monoclinic H₂V₂O₅ (C2/m), +1.2% biaxial strain in the (001) plane / DFT-PBEsol / density of states N(E) averaged over approximately E_F ± 0.2 eV 0.308 states/eV per atom / spin polarization near the Fermi level 97.27 % / largest local spin magnetic moment μ_spin 1.004 Bohr magnetons / ΔE vs. the undeformed cell 2.039 meV atom⁻¹ / average of the two in-plane principal stresses (tension taken as positive) 3.486 GPa